orthorhombic TaMoIr<sub>2</sub>Co<sub>4</sub> (space group #65) was studied in PET-OMat-S (machine-learned potential), where its Hill shear modulus equals 142.4 GPa, its Hill-averaged Young's modulus equals 360.1 GPa, its Poisson's ratio ν<sub>H</sub> in the Hill approximation equals 0.265, its longitudinal acoustic velocity (polycrystalline average) equals 5.554 km s⁻¹, its polycrystalline shear wave velocity equals 3.142 km s⁻¹ and its Debye temperature from elastic wave velocities equals 443.4 K. Within BEEF-vdW, tetragonal TiPt<sub>2</sub>Al<sub>5</sub> (space group #139) is found to have an E<sub>form</sub> of -0.67 eV atom⁻¹. Within HSE06, orthorhombic YLuPt<sub>2</sub>In<sub>4</sub> (space group #38) is found to have a cell volume per atom of 21.7 Å3/atom. Within r2SCAN+D3(BJ), C8H18N2S4 (space group C2/m) is found to have an average distance from the S site to its first coordination shell of 1.686 Å. cubic Mn<sub>2</sub>OsSi (space group #216) was studied in r²SCAN, where its D(E) averaged from about 0.2 eV below to about 0.2 eV above E<sub>F</sub> equals 0.623 states/eV per atom, its average v<sub>F</sub> equals 3.129 10⁵ m/s, its spin polarization near the Fermi level equals -36.67 % and its largest local spin magnetic moment μ<sub>spin</sub> equals 3.567 μ_B. Within PET-OMAD-S (machine-learned potential), orthorhombic ordered Ga<sub>0.5</sub>Al<sub>0.5</sub>As (space group #25) is found to have an E<sub>form</sub> of -0.37 eV atom⁻¹. Within r²SCAN, rhombohedral Hg<sub>7</sub>Se<sub>5</sub>Te<sub>2</sub> (space group #160) (-1.5% (0001) biaxial strain) is found to have a cell volume per atom of 30.8 Å3/atom. Within SOGGA, rhombohedral HgS (space group #160) (in the CdS lattice) is found to have a Hill shear modulus of 13.93 GPa, a Hill-averaged Young's modulus of 39.19 GPa, an elastic stiffness c11 of 90.78 GPa, an elastic stiffness c12 of 63.89 GPa, an elastic stiffness c13 of 55.36 GPa and an elastic stiffness c33 of 100.0 GPa. monoclinic CdPb<sub>4</sub>Se<sub>3</sub>Te<sub>2</sub> (space group #8) was studied in HISS, where its cell volume per atom equals 29.8 Å3/atom. monoclinic Cs<sub>4</sub>ZnCdSb<sub>2</sub>H<sub>2</sub> (space group #6) (uniaxial [001] strain of +1%) was studied in PBEsol, where its effective mass of electrons equals 0.40 m_0. CoCu3Al6 (space group P3m1) was studied in SevenNet-0 (machine-learned potential), where its cell volume per atom equals 14.5 Å3/atom. tetragonal Zr<sub>3</sub>Ru<sub>2</sub>Cu (space group #123) was studied in PBEsol+DMFT, where its highest long-lived on-site d-electron moment in the paramagnetic (PM) phase equals 0.038 μ_B, its largest instantaneous d-electron local moment equals 1.474 μ_B and its quasi-particle mass in units of the bare band mass equals 1.033. monoclinic MgGa (space group #12) was studied in TPSS (remark: doubtful: it includes the strain energy of another functional's geometry), where its E<sub>form</sub> equals -0.14 eV atom⁻¹. In experiments on MgGa (I41/a), the formation enthalpy is -26 kJ/mol (referred to solid Mg and solid Ga). Within PBEsol, Ca3Ir2O6 (space group R-3c) (remark: doubtful) is found to have an orientationally averaged effective hole mass (harmonic average) of 2.878 m_0. Within r²SCAN, AlB2-type NbB<sub>2</sub> (space group #191) is found to have a cell volume per atom of 9.2 Å3/atom. Within PET-OMat-S (machine-learned potential), PdSr2I (space group P21/m) is found to have an E<sub>form</sub> of -1.03 eV atom⁻¹. Within LDA, orthorhombic Y<sub>5</sub>ScPt<sub>3</sub>Pd<sub>3</sub> (space group #44) is found to have a D(E) averaged from about 0.4 eV below to about 0.4 eV above E<sub>F</sub> of 0.641 states/eV per atom. Within PBEsol, tetragonal BaCo<sub>6</sub>As<sub>2</sub> (space group #123) (+1.6% (001) biaxial strain) is found to have a D(E) averaged from about 0.2 eV below to about 0.2 eV above E<sub>F</sub> of 1.078 states/eV per atom, a spin polarization near the Fermi level of -30.81 %, a largest local spin magnetic moment μ<sub>spin</sub> of 1.762 μ_B and an average in-plane stress (tensile positive) of 1.093 GPa. Within r²SCAN, cubic Ca<sub>2</sub>AlNbO<sub>6</sub> (space group #225) is found to have a bulk elastic modulus of 192 GPa. Ru5Pt4 (space group I4/mmm) (+3% uniaxial strain along [110]) was studied in SevenNet-l3i5 (machine-learned potential), where its strain energy per atom equals 6.491 meV atom⁻¹ and its tension-positive uniaxial stress equals 4.846 GPa. Within LDA, orthorhombic ordered Ta<sub>0.5</sub>Nb<sub>0.5</sub>W (space group #47) is found to have a D(E) averaged from about 0.2 eV below to about 0.2 eV above E<sub>F</sub> of 0.711 states/eV per atom and an average v<sub>F</sub> of 6.649 10⁵ m/s. Within vdW-DF2, tetragonal Ge<sub>2</sub>Hg<sub>2</sub>STe<sub>3</sub> (space group #123) is found to have a theoretical band-gap energy of 0.00 eV. tetragonal Ti<sub>5</sub>ZnGa<sub>2</sub> (space group #139) was studied in HSE06, where its theoretical band-gap energy equals 0.00 eV. Within r²SCAN, monoclinic Cr<sub>3</sub>W<sub>6</sub>Ta<sub>2</sub> (space group #12) is found to have a D(E) averaged from about 0.4 eV below to about 0.4 eV above E<sub>F</sub> of 0.533 states/eV per atom.